Calculated properties

Formula, Space group, Case, Theory, Remark, Energy relative to its best terrace site [eV]
Ru, P63/mmc, "adsorbed atomic B on the (0001) surface, unreconstructed, with the B step (close-packed, with a triangular microfacet), on the vicinal (01-19) surface with terraces 10.5 Å wide on average, between A and B steps in turn, one B per 8.1 Å of step, with B at the step, in an hcp hollow, bonded to 1 Ru of the step's foot and 2 Ru of the terrace", RPBE on rescaled PBEsol geometries, not checked against measurements, -0.13